Within HSE06@PBE, a neutral As-on-P antisite (site 1 of 5) in Ga4Al4P5As3 (Cm) (32-atom cell) is found to have a computed largest energy gap near the Fermi level of 1.927 eV and a computed E_LUMO − E_HOMO of 1.927 eV.

Within DFT-PBE, a neutral missing Mg atom (site 3 of 4) in Mg4STe3 (P3m1, no. 156) (supercell size: 32 atoms) is found to have a computed largest energy gap near the Fermi level of 1.722 eV and a computed E_LUMO − E_HOMO of 0.000 eV.

Within HSE06@PBE, Se substituting for S in galena (lead sulfide) (Fm-3m, no. 225) (substituted fraction x = 1/16) is found to have a computed largest energy gap near the Fermi level of 0.883 eV and a computed E_LUMO − E_HOMO of 0.883 eV. In the lab, undoped PbS (NaCl type, Fm-3m) shows a band gap of 0.42 eV (300 K, direct).

Zn6SSe5 (P1, no. 1) was studied in DFT-r2SCAN, where its computed largest energy gap near the Fermi level equals 2.064 eV and its computed E_LUMO − E_HOMO equals 2.064 eV.

Within DFT-PBEsol, neutral antisite Al on the In sublattice in InGa2AlO6 (R3, no. 146) (supercell size: 40 atoms) is found to have a computed largest energy gap near the Fermi level of 2.629 eV and a computed E_LUMO − E_HOMO of 2.629 eV.

A neutral missing Se atom in Hg2SeTe (R3m, no. 160) (supercell size: 28 atoms) was studied in HSE03, where its computed largest energy gap near the Fermi level equals 0.229 eV and its computed E_LUMO − E_HOMO equals 0.229 eV.

Within PBE+D3(BJ), a neutral Al vacancy (site 2 of 4) in InAl4Sb5 (Cm) (30-atom cell) (remark: doubtful) is found to have a computed largest energy gap near the Fermi level of 0.361 eV.

A neutral Ge interstitial in Mg2SnGeO6 (R3, no. 146) (supercell size: 40 atoms) was studied in HSEsol, where its computed largest energy gap near the Fermi level equals 2.796 eV and its computed E_LUMO − E_HOMO equals 2.796 eV.

La2Y2Lu2O9 (P3m1) was studied in DFT (LDA), where its computed largest energy gap near the Fermi level equals 3.495 eV and its computed E_LUMO − E_HOMO equals 3.495 eV.

Within HSE06@PBE, rocksalt lead telluride is found to have a computed largest energy gap near the Fermi level of 0.988 eV and a computed E_LUMO − E_HOMO of 0.988 eV. Measurements on it find a band gap of 0.3 eV (298 K).

Within DFT-PBEsol, Ga3Al2AsSb4 (Imm2, no. 44) is found to have a computed largest energy gap near the Fermi level of 0.405 eV and a computed E_LUMO − E_HOMO of 0.405 eV.

Within DFT-HSE06, a neutral Br interstitial in CdCl2-type cadmium bromide (supercell size: 36 atoms) (remark: doubtful) is found to have a computed largest energy gap near the Fermi level of 1.587 eV. Experimentally, undoped CdBr2 (R-3m) has a band gap of 4.5 eV.

Zr3Sn3N8 (R-3m, no. 166) was studied in DFT-PBE, where its computed largest energy gap near the Fermi level equals 1.758 eV and its computed E_LUMO − E_HOMO equals 1.758 eV.

Within DFT-HSE06, a neutral Si vacancy (site 3 of 4) in Si (C2/m) (48-atom cell) (remark: doubtful: the step to a band edge, which was taken from another method's bands, may not hold here) is found to have a computed largest energy gap near the Fermi level of 0.338 eV and a computed E_LUMO − E_HOMO of 0.000 eV. As measured, undoped Si (phase not stated) has a band gap of 1.12 eV (indirect, intrinsic).

Within DFT-PBE, Pb substituting for Sc in Sc2O3 (R-3c) (6.25% Pb) is found to have a computed largest energy gap near the Fermi level of 2.153 eV and a computed E_LUMO − E_HOMO of 0.156 eV. Measurements on undoped Sc2O3 (Ia-3) find a band gap of 5.7 eV.

Mg substituting for Bi (site 2 of 2) in a sheet of Bi2InSbS2Te4 (substituted fraction x = 1/4) was studied in DFT-PBEsol (remark: doubtful: the moment doesn't fit the electron count, so bands are partly filled on this k-mesh), where its computed largest energy gap near the Fermi level equals 0.783 eV and its computed E_LUMO − E_HOMO equals 0.000 eV.